* Ag3Cu3Al (R3m): SevenNet-l3i5 (machine-learned potential) incompressibility 102 GPa
* Gd3SbO3 (C2/m), at 20 GPa: HISS (remark: not the ground state) net magnetization 3.00 μB/atom
* FeRh2Al (P4/mmm), spins up-up-down: LDA electronic DOS in a window of about ±0.4 eV centered on the Fermi energy 0.887 states/eV per atom, DOS spin polarization near EF -18.32 %, largest atomic spin magnetic moment 3.132 μB, total energy with respect to the ferromagnetically initialised state 90.10 meV per Fe atom
* La3CuSiS7 (P63): GGA-PBEsol CBM effective mass 0.80 m0